Calculations on P42/nmc tetragonal HfO2, Ba on 6.25% of cation sites, compensating O vacancies on 3.12% of O sites (epitaxial constraint: polar phase (111), biaxial strain +2%, orientation of lowest energy for this phase, 1 SQS, Hf30Ba2O62) with r²SCAN+rVV10 (remark: the tetragonal cell is distorted, and is tetragonal only on average) yield a Q_Bader(Ba), mean of 1.55 e, a Q_Bader(Hf), mean of 2.73 e and a Q_Bader(O), mean of -1.37 e.